Simulation summary

crystal; case; theory; remark; result
β-silicon nitride; silicon-site vacancy (V_Si), charge -2, on the N site with 3 Si at 1.73 Å, atom: N with 1 N at 1.52 Å and 2 Si at 1.72 to 1.77 Å, part of the defect; r2SCAN; -; net Bader charge on N in the ground state -1.50 e
pair of neutral Y and Ba atoms in vacuum; lowest-energy state found, zero impact parameter, as a function of c.m. collision energy; scalar-relativistic CCSD(T); "not checked against measurements; less sure, as one determinant describes the pair poorly"; "closest-approach distance at 1 eV 2.578 Å; closest-approach distance at 3 eV 2.252 Å"
Hf(NH)I on the mixed hafnium/nitrogen-terminated HfN (100) surface; -; r2SCAN+rVV10//rev-vdW-DF2; "the same calculation in rev-vdW-DF2 missed its lab check; the program warned about an electronic state"; formation energy ΔE_f with respect to solid hafnium and gaseous HI, NH3 and H2 -3.78 eV
gaseous CoO⁻; quintet, anion of: cobalt monoxide; r2SCAN-D4//ωB97X-D3(BJ); "the triplet is spin-contaminated, so the true gap may differ much; a ground state's spin is unsure"; E(triplet) − E(quintet) 0.20 eV
amorphous InGaZnO_x (In/Ga/Zn molar ratio 2/1/1); In atom (bonded to 5 O at 2.05 to 2.26 Å) (the lower in coupling of 2 such), pristine, quenched model 3; r2SCAN; "such values missed their lab check, which had only other elements; a learned potential made the glass"; "indium-115 quadrupolar coupling C_Q 174 MHz; electric field gradient asymmetry parameter 0.39"
gas-phase reaction VO(OH)⁻ → V(OH)⁻ + O; -; ωB97M-V//ωB97X-D3(BJ); not checked against measurements; ΔE of dissociation at 0 K 6.77 eV
bare AlN(10-10) surface; "surface Al atom (bonded to 3 N, and to O of the adsorbate; 0.1 Å above the adsorbate-free surface's top heavy atom) beside reacted H2O (split into OH (on Al) and H (on N)), adsorbed at a surface density of 1.08 × 10¹⁴ per cm²"; r2SCAN on r2SCAN+rVV10 geometries; other products may be lower; "Al Bader charge (ground state) 2.43 e; net Bader charge of the core-ionized aluminum atom, core-hole charge included 2.78 e"
precursor complex in the gas-phase ligand metathesis of CrO2Cl2 with AlH3 giving CrH(O)2Cl and AlH2Cl; spin-zero state; r2SCAN-D4//ωB97X-D3(BJ); not checked against measurements; ΔH(298 K) relative to separated reactants -60.5 kJ/mol